When a (111) film of Pd6Zn2B (about 9 Å thick (on the ordered crystal's own axes)) is calculated with v2-sregTM, the work function is 4.8 eV. We ran hybrid DFT (HSE06) on a (010)-oriented Ti2HfN2 surface (Immm, #71) (thickness t = 8.2 Å) and found that its work function is 3.1 eV.